First-principles data

Crystal	Space group	Case	Method	Remark	Result
amorphous InGaZnO_x (In/Ga/Zn molar ratio 3/2/1)	-	H atom (neighbours Ga at 1.63 Å (which has 4 O), In at 1.84 Å (4 O); nearest O at 2.34 and 2.35 Å) at an O vacancy with one H 3.1 Å away (charge 0; as H on metal; the missing O was bonded to 2 In and 2 Ga; the metals nearest to the vacant site are Zn at 2.2 Å, In at 2.2 Å, In at 2.3 Å, In at 2.5 Å and Ga at 3.6 Å)	LAK on r2SCAN geometries	a learned potential made the glass; it may ionize in a larger cell; this form is never the stable one in HSE06	s-like net spin within the atom's PAW radius 0.007 electrons
a single Ti adatom on Cu(110) under 1.5% of biaxial compression	-	-	GGA-PBEsol	the same calculation in r2SCAN+rVV10 missed its lab check on metal adatoms	energy change on adsorbing an isolated atom on the surface (negative if bound) -4.612 eV
C on O's site with added H near the interface of amorphous SiO2 on amorphous InGaZnO4 (model 2)	-	3.7 Å into the amorphous InGaZnO4 from interface 1	HISS	one site in one model; the glass itself may hold the carrier; the passivant doesn't stay bonded at the defect; includes a wider rearrangement of the stack; an unsure charge correction; its depth differs with its charge; the same calculation in HSE06 missed its lab check	+7/-1 CTL referenced to the VBM of amorphous InGaZnO₄ 3.14 eV
ordered In₀.₂₅Al₀.₇₅P	P4̄3m	point defect Sn_{P}, alloy with ordered site occupancies	DD-RSH-CAM	this method missed its lab check on levels	free-to-bound emission linewidth at room temperature (electron capture in charge state 0) 0.31 eV
reaction Ir(MeCp)(cod)* → Ir(cod)* + (MeCp)* on Ir(111) precovered with 5.6 NH per nm²	-	1.61 nm² cell, cod: 1,5-cyclooctadiene	harmonic transition-state theory on RPBE//rev-vdW-DF2	the layer has a lower arrangement that the search missed; the search may have missed a lower arrangement of the layer; DFT didn't follow the whole path; may be too fast, as any rise to the separated fragments isn't counted; the reactant is unbound in this method, so this means little	log10 kf(200 °C) in s⁻¹ -16.1; log10 kf(300 °C) in s⁻¹ -11.2; log10 kf(400 °C) in s⁻¹ -7.7
corundum (Al₂O₃)	-	(Si_{Al} + C_{O}) complex, charge +1, spin 1, about C1 symmetry, nucleus: Si with 5 O at 1.78 to 1.92 Å and 1 C at 1.83 Å, part of the defect, 1.83 Å from the atom with the most spin	DD-PBE0 on HSE06 geometries	-	N↑ − N↓ in the atom's Voronoi cell 0.005 electrons
Hf/N-terminated HfN(100) with adsorbed CO	-	-	detailed balance with unit sticking on rev-vdW-DF2	this method missed its lab check on binding energies	log10 of the rate constant for desorption in s⁻¹ at 200 °C 3.6; log10 of the rate constant for desorption in s⁻¹ at 300 °C 5.6; log10 of the rate constant for desorption in s⁻¹ at 400 °C 7.0
Re	P63/mmc	free-standing 1.25 nm diameter [0001] nanowire, 37 atoms per repeat	RPBE on rescaled r2SCAN geometries	this method missed its lab check on elements' work functions	Φ 4.41 eV
cubic SrTiO3 (Pm-3m) with La on 12.5% of the Sr sites (2.1×10²¹ cm⁻³)	-	periodic array of neutral dopants, at the undoped r2SCAN lattice, no spin-orbit coupling	HSE06 on r2SCAN geometries	not checked against measurements	computed band gap Eg of the undoped host 3.307 eV
amorphous InGaZnO_x (In/Ga/Zn molar ratio 4/1/1)	-	O atom (bonded to 3 In and 1 Zn; 3.84 Å from the defect) at interstitial H (charge +1; as a hydroxyl; nearest metals In at 2.5 Å, Zn at 2.5 Å, In at 2.6 Å, In at 2.8 Å and In at 3.0 Å)	r2SCAN meta-GGA	such values missed their lab check; a learned potential made the glass; the sign means little, as η is near 1	¹⁷O QCC (C_Q) 2.53 MHz; electric field gradient asymmetry parameter 0.98
amorphous Ga-Zn oxide (Ga:Zn = 1:2)	-	O atom (bonded to 1 Ga and 2 Zn; 3.59 Å from the defect) at an O vacancy holding one H (charge -1; as H on metal; the missing O was bonded to 1 Ga and 3 Zn; nearest metals Zn at 1.8 Å, Zn at 1.9 Å, Zn at 1.9 Å, Ga at 2.3 Å and Zn at 3.2 Å)	LAK on r2SCAN geometries	such values missed their lab check; a learned potential made the glass; metals trap two of the electrons, and in HSE06 such forms are almost never as stable as charge +1; the sign means little, as η is near 1	¹⁷O QCC (C_Q) 3.44 MHz
non-crystalline Ta₂O₅	-	one Kr atom, static geometry at the minimum-energy site of one simulation cell, centre 2.49 Å from the closest atom of the guest-free glass, closest contact Kr···O = 2.79 Å	r2SCAN+rVV10	a learned potential made the glass	guest harm. vib. freq. (highest, glass fixed) 140 cm-1; ω_harm of the guest (2nd highest mode, fixed host) 110 cm-1; ω_harm of the guest (3rd highest mode, fixed host) 70 cm-1
wet-chemical scission of the organosilicate low-k model compound Si(CH₃)₂(OH)–OSiH₃ at its Si–O bond by OH⁻ plus N(CH₃)₄⁺ in aqueous medium	-	microsolvated by 3 additional H2O, c(preassociated etchant) = 1 mol/L, associative path	LC-ωPBE-D3(BJ)/SMD//B3LYP-D4	this method missed its lab check	ΔG‡(25 °C, largest rise from reactants or any earlier minimum) 68.0 kJ/mol; log10(k_Eyring/s⁻¹) per bond at 25 °C with 1 mol/L pre-associated etchant 0.9
monoclinic ZrO₂	P2₁/c	point defect Se_{O}, 4-fold Zr-coordinated O site, mean distance 2.21 Å, total magnetic moment 1 μB for q = +5 and 0 μB for q = +4	r2SCAN meta-GGA	it has rearranged away from the named sites; one charge is never the lowest (negative U); an unsure charge correction; one charge would lose its carrier to a band; the host also self-traps holes; such energies were too low in their lab check	E_opt (vertical), hole photoionization to the valence band from charge +5 0.46 eV
SnSSe/SnSe₂ van der Waals bilayer sliding from AbC AbC to AbC BcA stacking, upper SnSSe layer with Se facing SnSe₂, S facing vacuum and Sn in between	-	stacking listed bottom to top, anions in uppercase, layers strained to a common in-plane lattice constant	r2SCAN+rVV10	not checked against measurements	interlayer binding energy, AbC AbC stacking 16.16 meV Å⁻²; sliding energy barrier from AbC AbC stacking 23.41 meV per unit cell; sliding barrier normalized by interface area, out of AbC AbC stacking 1.898 meV Å⁻²; sliding barrier relative to AbC BcA stacking 8.82 meV per unit cell; interlayer shear strength τs out of AbC AbC stacking 377 MPa
zinc-blende ZnS(110), with one H2S for each top Zn, a third of them split into SH and H	-	C atom (in C2H6In; bonded to 3 H and In; one of 2 alike) of the adsorbed product of the step S-H* + InMe3 → S-InMe2* + CH4, coverage 0.82 per nm²	r2SCAN ΔSCF on r2SCAN+rVV10 geometries	its lab check passed, but had no case like this; the surface is metastable, as it has a lower form; the product may have lower forms	C 1s binding energy (referenced to the vacuum level of the adsorbate-free surface, calibrated to one measured line) 288.51 eV